DFT results

When the (010) surface of B33 HfPt (space group Cmcm) is calculated with DFT-r2SCAN, the surface energy is 1.9 J m⁻².
We ran DFT-r2SCAN on a (011) slab of Mo3Ti3B4 (space group Amm2, orthorhombic) and found that its surface energy is 3.6 J m⁻².
When a (001) slab of Pb2IClF2 (space group P4/nmm, tetragonal) is calculated with r2SCAN+rVV10, the VBM depth below vacuum is 6.8 eV.
When InLaSrO4 (space group Pca21, orthorhombic) is calculated with DFT-HSE06, the volume is 16 A^3/atom.